Simulation summary

fluorinated m-HfO2(001) with 7.6 bridging F nm⁻², plus 0.9 nm⁻² O → 2 F replacements, recoil ejection of HfF from the surface, 16.03 eV kick of the HfF group as a whole away from the surface along its normal, attached through 3 Hf-O and 3 Hf-F bonds, Hf 1.70 Å below the topmost atom, 1.06 nm² cell at 0 K, one trajectory, fragment = kicked atoms with any co-departing ligands, minus dropped ones; r2SCAN molecular dynamics (remark: may be off, as the trajectory didn't conserve energy well); magnetic moment within the departing fragment's atomic spheres at 140.45 fs 0.00 μ_B; magnetic moment within the departing fragment's atomic spheres at 171.56 fs 0.00 μ_B; magnetic moment within the departing fragment's atomic spheres at 201.56 fs 0.00 μ_B; magnetic moment within the departing fragment's atomic spheres at 231.56 fs 0.00 μ_B; magnetic moment within the departing fragment's atomic spheres at 266.17 fs 0.00 μ_B; magnetic moment within the departing fragment's atomic spheres at 303.17 fs 0.00 μ_B
non-crystalline In-Ga oxide of metal composition In:Ga = 2:1, In atom (with a share of the trapped electrons; neighbours O at 2.07, 2.19, 2.25, 2.29 and 2.43 Å; nearest metal In at 2.86 Å; 2.15 Å from the defect) at an O vacancy holding one H (charge -1; as H on metal; the missing O was bonded to 3 In and 1 Ga; nearest metals In at 1.9 Å, Ga at 2.1 Å, In at 2.1 Å, In at 2.6 Å and In at 3.3 Å); LAK ΔSCF on r2SCAN geometries (remark: not checked against measurements; a learned potential made the glass; the structure isn't a minimum in HSE06; it may ionize in a larger cell; metals trap two of the electrons, and in HSE06 such forms are almost never as stable as charge +1; without the cell's charged background, about 0.2 eV higher per unit of positive charge); ΔE_B(In 3d) with respect to the pristine-film In average -0.62 eV
zincite (OZn), Rh atom occupying a Zn lattice site (Rh_Zn), defect conc. 1E20/cm³, zero charge, 3 unpaired e⁻; HSE06 (partly with r2SCAN force constants) + T-matrix and Boltzmann transport (remark: the same calculation in r2SCAN missed its lab check; leaves out scattering by the defect's spin or reorientation); avg. phonon-defect scattering rate (ΔM only, f = 1.5 THz) 0.36 ns⁻¹; avg. phonon-defect scattering rate (ΔM only, f = 2 THz) 1.6 ns⁻¹; avg. phonon-defect scattering rate (ΔM only, f = 3 THz) 18 ns⁻¹; avg. phonon-defect scattering rate (ΔM only, f = 4 THz) 14 ns⁻¹
reaction MoO2(acac)2* → MoO(acac)2* + O* on Mo(321) precovered with 1.2 acac per nm², 1.67 nm² cell, acac: acetylacetonate; harmonic transition-state theory on r2SCAN+rVV10//rev-vdW-DF2 (remark: the same calculation in rev-vdW-DF2 missed its lab check on clean surfaces' barriers; the saddle has no imaginary mode on a rigid slab; may be too fast, as any rise to the separated fragments isn't counted); lg(k_fwd/s⁻¹) at 200 °C 4.2; lg(k_fwd/s⁻¹) at 300 °C 5.6; lg(k_fwd/s⁻¹) at 400 °C 6.6; log10 of the reactive sticking coefficient at 300 °C, neglecting site blocking by the layer 0.0
ZrO2 in P21/c, baddeleyite structure, axes a < b < c, β = 99°, in tension along [100], other stresses relaxed; r²SCAN; strain perpendicular to both the pulling direction and [010] at 1% axial extension -0.1 %; strain perpendicular to both the pulling direction and [010] at 2.5% axial extension -0.3 %; strain perpendicular to both the pulling direction and [010] at 5% axial extension -0.9 %; strain perpendicular to both the pulling direction and [010] at 7.5% axial extension -1.6 %; strain perpendicular to both the pulling direction and [010] at 8.8% axial extension -1.9 %; strain perpendicular to both the pulling direction and [010] at 10% axial extension -2.3 %
AsGa in No. 216, Te_As at the As core of the perfect 60° dislocation, Burgers vector 1/2⟨110⟩, line along ⟨110⟩, glide plane (111), core structure: glide set, with a 5/7 ring and a single period, one defect per 16.0 Å of line; r²SCAN; distance between Te and its closest neighboring atom at the core, charge +1 2.61 angstrom; Löwdin atomic charge of Te at the dislocation core (defect charge state +1) 0.30 e; distance r from the core center, most stable site, charge state +1 0.7 angstrom; ΔV/V (Voronoi) of its most favorable site in the clean core (q = +1) 8.7 %
Cu(111) (clean surface), I atom (bonded to 3 Cu of the surface; one of 3 alike) of reacted InI3 (split into In (on Cu) and 3 × I (on Cu)), adsorbed at a surface density of 1.14 × 10¹⁴ per cm²; r2SCAN ΔSCF on r2SCAN+rVV10 geometries (remark: not checked against measurements; other products may be lower); BE(I 3d5/2) + Φ(adsorbate-free surface) − BE(I 3d5/2, I bonded to In in InI3 gas) -2.07 eV; I 3d5/2 BE shift, initial-state part (adsorbate-free surface WF added, reference: I bonded to In in gas-phase InI3) 0.46 eV; electronic relaxation part of the work-function-corrected iodine 3d5/2 XPS shift vs. I attached to In in InI3 vapour (Φ of the adsorbate-free surface added) -2.53 eV
a-In–Ga–Zn–O with cation ratio In:Ga:Zn = 3:2:1, O atom (of a hydroxyl; neighbours Ga at 1.88 Å (which has 4 O), Zn at 2.07 Å (5 O); H at 0.969 Å; 0.97 Å from the defect) at interstitial H (charge +1; as a hydroxyl; nearest metals Ga at 2.4 Å, Zn at 2.5 Å, Ga at 2.8 Å, Zn at 2.9 Å and Ga at 3.1 Å); HSE06 on r2SCAN geometries (remark: such values missed their lab check; a learned potential made the glass; the sign means little, as η is near 1); ¹⁷O QCC (C_Q) -6.55 MHz; asymmetry η_Q of the quadrupole coupling tensor 0.94
amorphous In-Ga oxide (In:Ga = 1:1), O atom (bonded to 1 In and 2 Ga; 3.70 Å from the defect) at interstitial H (charge +1; as a hydroxyl; nearest metals Ga at 2.3 Å, Ga at 2.5 Å, In at 2.7 Å, In at 2.8 Å and Ga at 3.3 Å); LAK on r2SCAN geometries (remark: such values missed their lab check; a learned potential made the glass; includes a lasting rearrangement of the glass); ¹⁷O QCC (C_Q) 3.53 MHz
α-Al2O3, H atom occupying an O lattice site (H_O), 1×10²⁰ defects per cm³, -2 charge state, spin 1/2, H relaxed to an interstitial-like position next to its vacated site, excluding scattering by free carriers, orientationally averaged; HSE06 (partly with r2SCAN force constants) + T-matrix and Boltzmann transport (remark: the same calculation in r2SCAN missed its lab check on dopants that give free carriers; the defect's scattering is probably a little low; leaves out scattering by the defect's spin or reorientation); thermal conductivity (lattice part, 200 K) 37.1 W m-1 K-1; thermal conductivity (lattice part, 400 K) 18.9 W m-1 K-1; thermal conductivity (lattice part, 600 K) 13.4 W m-1 K-1
parallel-plate capacitor of wurtzite-type Al0.67Sc0.33N(0001) with both W(110) plates grounded, 8 cation planes thick, ordered alloy with zigzag chains of the rarer cation, bcc W strained to fit the film, abrupt single-domain model, polarized from bottom to top, with one N moved from the film's outermost layer into the electrode at the top interface, one per 83 Å², neutral cell, planes counted from the interface that the polarization points away from; r2SCAN+rVV10 (remark: not checked against measurements); polar cation–anion off-centring along the film normal in cation layer 7 0.51 angstrom; polar cation–anion off-centring along the film normal in cation layer 8 0.61 angstrom
a-In–Ga–Zn–O with cation ratio In:Ga:Zn = 1:3:6, O atom (bonded to 1 In and 2 Ga; 3.55 Å from the defect) at an O vacancy holding one H (charge +1; as H on metal; the missing O was bonded to 1 Ga and 3 Zn; nearest metals Zn at 1.8 Å, Zn at 1.8 Å, Zn at 2.7 Å, Zn at 2.9 Å and Ga at 2.9 Å); r²SCAN (remark: not checked against measurements; a learned potential made the glass; includes a lasting rearrangement of the glass; without the cell's charged background, about 0.2 eV higher per unit of positive charge; with the core hole its sign may differ); initial-state O 1s core-level shift (CLS) from the mean O binding energy in the defect-free film -0.04 eV; initial-state chemical shift of the O 1s XPS binding energy from the same atom's defect-free value 0.07 eV
hydroxylated (101) surface of α-cristobalite SiO2, 4.9 OH nm⁻², all single silanols, reaction O-SiMe3* + Zr(NMe2)4 → O-Zr(NMe2)3* + SiMe3(NMe2) (inhibitor's displacement; following O-H* + SiMe3(NMe2) → O-SiMe3* + HNMe2; the grafted Si is bonded to one O of the surface), lateral cell area of 1.63 nm²; HSE06-D3(BJ)//r2SCAN+rVV10 (remark: not checked against measurements; includes a rearrangement after desorption; other bonds change too); desorption energy of the volatile product -0.67 eV
CH3NC(CH3)NC on Co(0001); rev-vdW-DF2 (remark: this method missed its lab check); energy of formation from CH4(g), NH3(g) and H2(g) 4.30 eV
rutile O2Ti in No. 136, Tc atom occupying a Ti lattice site (Tc_Ti), charge -1, spin 1, about D2h symmetry, nucleus: O with 2 Ti at 1.94 to 1.95 Å and 1 Tc at 2.00 Å, 2.0 Å from the atom with the most spin, mean of 2 alike; PBEsol on HSE06 geometries; isotropic hyperfine interaction with the oxygen-17 nucleus 3.31 MHz; anisotropic ¹⁷O hyperfine coupling constant b (A∥ = a + 2b) 2.03 MHz; ¹⁷O NQCC -2.15 MHz; site spin magnetisation (Voronoi-cell integration) 0.073 electrons
β-Si3N4(0001) with 6.0 OH/nm² and 6.0 NH/nm², band of the symmetric Hf-N stretch of N bonded to two C and Hf (mixed with the rock of CH3 bonded to N; symmetric N-C stretch of CH3 bonded to N; one mode per cell) at the reacting site after the step O-H* + Hf(NMe2)4 → O-Hf(NMe2)3* + HNMe2, A_cell = 1.5 nm²; PBEsol (remark: not checked against measurements; the product may have lower forms; less sure, as it couples to atoms that were held); integrated IR absorption intensity per cell, polarised along the surface normal 3.3 km/mol
H-containing amorphous SiBCN (8 at.% H, simulated as Si28B24N54C8H10), reaction B-C + CH3OH → B-OCH3 + H-C of one molecule with one B-C bond, one bond picked for low TS energy, r = 1.53 Å, attacked B coordination: 2 N + 1 C, leaving C coordination: 2 B + 2 Si (86°, 113°, 129° to the bond); PBE0-D3(BJ) on r2SCAN+rVV10 geometries (remark: barely checked against measurements; the glass is a bond-switching model; this glass's gap and easiest reactions may be those of defects; probably about 0.2 eV too low, to judge by coupled cluster on molecules); E_TS (vs. free gas + empty glass) 1.03 eV; E_TS − E(lowest state of the molecule beside the bond) 1.47 eV
wurtzite GaN in No. 186, complex of a Ca atom occupying a Ga lattice site and a P atom occupying a N lattice site (Ca_Ga–P_N), spin state with total moment 0 μB for defect charge +1 and 1 μB for defect charge 0, metastable form of the defect at charge +1; DD-r2SCAN (remark: it has rearranged away from the named sites; one vibration describes it poorly; from an extrapolated curve; such barriers missed their lab check, and real ones can be far lower); classical activation energy for hole capture at charge 0, from the CC diagram 0.22 eV
gas-phase oxygen transfer NbHCp2 + N2O → NbH(O)Cp2 + N2; ωB97M-V//ωB97X-D3(BJ) (remark: this method missed its lab check on activation energies; a far lower saddle may exist); enthalpy of activation at 298 K (singlet pathway, from separated reactants) -53.9 kJ mol⁻¹
reaction Ir(hfac)(CO)* → Ir(hfac)* + CO* on Ir(100), hfac: hexafluoroacetylacetonate; rev-vdW-DF2 (remark: the barrier may be far too high, as the path may not begin at the reactant's lowest pose); Ir-C bond length in the transition state (breaking bond) 2.54 angstrom; TS imaginary mode frequency with a frozen slab (absolute value) 86 1/cm; total net Bader charge of the adsorbed species in the TS geometry -0.87 e; ΔZPE‡ (forward) -0.01 eV
IrO2 in No. 136, Ag hopping between interstitial positions; RPBE on r2SCAN geometries (remark: not checked against measurements; a structure wasn't relaxed in its final electronic state); migration barrier E_m (∥ [001]) 0.05 eV; migration barrier in all three dimensions 2.22 eV; solution energy at the highest saddle point, relative to bulk Ag 5.84 eV
elementary step CH3CH2OH* → CH2CH2OH* + H* on EtCp-covered Rh(111) (1.9 EtCp nm⁻²), lateral cell area: 1.57 nm²; rev-vdW-DF2 (remark: this method missed its lab check on clean surfaces' barriers; any barrier to entering the layer is left out); E_TS relative to the gas-phase reactant 0.17 eV
an extra Ir atom in amorphous SiBCN with 8% H, charge -1, Fermi level at mid-gap, mean over cells' lowest sites; PBEsol on r2SCAN geometries (remark: not checked against measurements; the glass is a bond-switching model; the guest binds to a flaw of the glass in some cells; the glass settled further in some cells); solution energy with bulk iridium as the reference state -0.21 eV; incorporation energy relative to an isolated Ir atom -8.58 eV
an Al vacancy near the interface of SiO2 on the polar faces of Al0.25Ga0.75N, 0.6 Å into the Al0.25Ga0.75N from interface 1, the metal face, (0001), of Al0.25Ga0.75N against SiO2, at a site bonded to 3 N + 1 O; TASK (remark: one site in one model; shallow levels aren't counted; the defect moves or rebonds away from this site; includes a wider rearrangement of the stack); thermodynamically stable charge state for E_F at the Al0.25Ga0.75N valence band maximum 3 e; stable charge q at the Al0.25Ga0.75N conduction-band edge Fermi level position -3 e